Q: What does harmonic transition-state theory on optB88-vdW//rev-vdW-DF2 give for (CH₃)₃CNH₂* → (CH₃)₃CNH* + H* on Mo(110) precovered with 1.7 C₆H₆/nm² (1.75 nm² surface supercell) (remark: the same calculation in rev-vdW-DF2 missed its lab check on clean surfaces' barriers; any barrier to entering the layer is left out; may be too fast, as any rise to the separated fragments isn't counted)?
A: The log10 of the reaction probability per collision from the gas (300 °C, if the layer doesn't block it) is -0.1.

Task: estimate the harmonic transition-state theory on RPBE//rev-vdW-DF2 result for the reaction HCOOH* → CHOH* + O* on Ru(10-15) precovered with 1.8 (Cp) per nm² (1.69 nm² cell) (remark: any barrier to entering the layer is left out).
Answer: log10 of the reaction probability per collision from the gas (300 °C, if the layer doesn't block it) -8.4